At the r2SCAN+rVV10 level, the reaction Zn-O + H2 → Zn-H + H-O of one molecule with one Zn-O bond in InGaZnO4 glass (at a representative 2.05 Å Zn–O bond, with the attacked Zn coordinated by 5 O, and the leaving O by 2 In and 2 Zn at 94°, 101° and 118° to that bond) (remark: this method missed its lab check on reaction energies; a learned potential made the glass; other bonds change too; the search is unsure in glasses with a metal; reducing the cations instead may be far more favourable) shows a reaction free energy ΔG (T = 25 °C, p = 1 bar for each gas) of 1.75 eV, a reaction free energy ΔG (T = 400 °C, p = 1 bar for each gas) of 2.27 eV and a reaction free energy ΔG (T = 900 °C, p = 1 bar for each gas) of 2.96 eV.